the gas-phase dissociative ionization e⁻ + P(SMe)3 → P(SMe)2⁺ + SMe + 2 e⁻ | B2GP-PLYP-D3(BJ)//ωB97X-D3(BJ) (remark: not checked against measurements) | thermodynamic energy threshold E_thr at 0 K 9.27 eV
the gas-phase dissociative ionization e⁻ + SiMe3(hfac) → SiMe3 + hfac⁺ (rearranged) + 2 e⁻, hfac: hexafluoroacetylacetonato | ωB97M-V//ωB97X-D3(BJ) (remark: not checked against measurements) | thermodynamic energy threshold E_thr at 0 K 14.69 eV
the gas-phase dissociative ionization e⁻ + Mo(CO)5(SMe2) → Mo(CO)4(SMe2)⁺ + CO + 2 e⁻ | PBE0-D3(BJ)//ωB97X-D3(BJ) (remark: not checked against measurements) | thermodynamic energy threshold E_thr at 0 K 8.95 eV
gas-phase dissociative ionization e⁻ + Zr(NMe2)3(O2CH) → Zr(NMe2)3 + O2CH⁺ (rearranged) + 2 e⁻ | ωB97M-V//ωB97X-D3(BJ) (remark: not checked against measurements) | thermodynamic energy threshold E_thr at 0 K 13.23 eV